DFT results

We ran HSE06 on the Ge dangling bond backed by Ge_2O, with added SH, in the interface region of HfO2 on a Ge(001) substrate (0.3 Å deep in Ge, interface 2, bottom Ge(001)/HfO2 interface) (remark: one site in one model; the site was built around H, so may be tight; a lower structure may be missing; the passivant also bonds to other atoms; not checked against measurements) and found that its binding energy (positive if bound) relative to a free SH radical, Fermi level at the VBM of Ge is 1.70 eV. We ran r2SCAN on a Si dangling bond (backed by three Si, a centre of the Pb family) with added SH near the interface of SiO2/Si0.75Ge0.25(110) interface with the Si0.75Ge0.25 strained to Si (0.8 Å deep in Si0.75Ge0.25, measured from interface 2) (remark: one site in one model; the site was built around H, so may be tight; a lower structure may be missing; not checked against measurements) and found that its energy released on binding a free SH radical (positive if bound), charge 0 throughout is 1.87 eV, its SH binding energy (positive = bound), free-radical reference, Fermi level at the top of the Si0.75Ge0.25 valence band is 1.87 eV, its SH binding energy vs. the free radical, positive when bound, EF at Si0.75Ge0.25 mid-gap is 1.87 eV and its SH binding energy (positive = bound), free-radical reference, Fermi level at the bottom of the Si0.75Ge0.25 conduction band is 1.87 eV. We ran HISS on a Ga dangling bond (backed by two As and one O) with added SH near the interface of Al2O3 on cation-terminated In0.5Ga0.5As(001) (0.3 Å inside In0.5Ga0.5As from interface 2, where its bottom cation-terminated (001) surface meets Al2O3) (remark: one site in one model; its depth differs with its charge; the site was built around H, so may be tight; a lower structure may be missing; the passivant also bonds to other atoms; not checked against measurements) and found that its energy released on binding a free SH radical (positive if bound), charge -1 throughout is 2.84 eV. When a Ga dangling bond (backed by three N) with added SH near the interface of HfO2 on GaN(0001) (0.7 Å into the GaN from interface 1, the Ga face, (0001), of GaN against HfO2) is calculated with r2SCAN (remark: one site in one model; the site was built around H, so may be tight; a lower structure may be missing; the passivant also bonds to other atoms; its depth differs with its charge; not checked against measurements), the energy released on binding a free SH radical (positive if bound), charge 0 throughout is 3.50 eV, the SH binding energy (positive = bound), free-radical reference, Fermi level at the top of the GaN valence band is 1.32 eV, the SH binding energy vs. the free radical, positive when bound, EF at GaN mid-gap is 2.50 eV and the SH binding energy (positive = bound), free-radical reference, Fermi level at the bottom of the GaN conduction band is 3.50 eV. When a Ga dangling bond (backed by three N) with added SH near the interface of Al2O3 on Al0.25Ga0.75N(0001) (0.8 Å into the Al0.25Ga0.75N from interface 1, the Ga face, (0001), of Al0.25Ga0.75N against Al2O3) is calculated with r2SCAN (remark: one site in one model; the site was built around H, so may be tight; a lower structure may be missing; the passivant also bonds to other atoms; the passivant doesn't stay bonded at the defect; the defect moves or rebonds away from this site; a nearby site is lower; a lower state of another sort isn't counted; its depth differs with its charge; not checked against measurements), the energy released on binding a free SH radical (positive if bound), charge +1 throughout is -0.02 eV. When a Ga dangling bond (backed by three N) with added SH near the interface of SiO2 on the polar faces of Al0.25Ga0.75N (0.6 Å into the Al0.25Ga0.75N from interface 1, the metal face, (0001), of Al0.25Ga0.75N against SiO2) is calculated with HSE06 (remark: one site in one model; the site was built around H, so may be tight; a lower structure may be missing; the passivant also bonds to other atoms; the passivant doesn't stay bonded at the defect; the defect moves or rebonds away from this site; its depth differs with its charge; not checked against measurements), the energy released on binding a free SH radical (positive if bound), charge +1 throughout is 0.84 eV. When a Si dangling bond (backed by two Si and one O) with added SH near the interface of HfO2 on Si(001) (0.6 Å into the Si from interface 2, the lower (001) face of Si against HfO2) is calculated with HISS (remark: one site in one model; the site was built around H, so may be tight; a lower structure may be missing; the passivant also bonds to other atoms; not checked against measurements), the energy released on binding a free SH radical (positive if bound), charge 0 throughout is 3.32 eV, the binding energy (positive if bound) relative to a free SH radical, Fermi level at the VBM of Si is 2.85 eV, the binding energy (positive if bound) relative to a free SH radical, Fermi level at mid-gap of Si is 3.32 eV and the SH binding energy vs. the free radical, positive when bound, EF at the Si CBM is 3.25 eV. We ran HISS on the Si dangling bond backed by Si_2O, with added SH, in the interface region of Al2O3 on a Si(001) substrate (0.6 Å deep in Si, interface 2, bottom Si(001)/Al2O3 interface) (remark: one site in one model; the site was built around H, so may be tight; a lower structure may be missing; the passivant also bonds to other atoms; not checked against measurements) and found that its energy released on binding a free SH radical (positive if bound), charge 0 throughout is 3.49 eV, its binding energy (positive if bound) relative to a free SH radical, Fermi level at the VBM of Si is 3.09 eV, its binding energy (positive if bound) relative to a free SH radical, Fermi level at mid-gap of Si is 3.49 eV and its SH binding energy vs. the free radical, positive when bound, EF at the Si CBM is 2.87 eV. When a Ga dangling bond (backed by two As and one O) with added SH near the interface of Al2O3 on Ga-terminated GaAs(001) (0.7 Å deep in GaAs, from interface 1 at its cation-terminated top (001) face bordering Al2O3) is calculated with r2SCAN (remark: one site in one model; the site was built around H, so may be tight; a lower structure may be missing; the passivant also bonds to other atoms; not checked against measurements), the energy released on binding a free SH radical (positive if bound), charge 0 throughout is 2.77 eV, the SH binding energy (positive = bound), free-radical reference, Fermi level at the top of the GaAs valence band is 1.99 eV, the SH binding energy vs. the free radical, positive when bound, EF at GaAs mid-gap is 2.42 eV and the SH binding energy (positive = bound), free-radical reference, Fermi level at the bottom of the GaAs conduction band is 2.77 eV.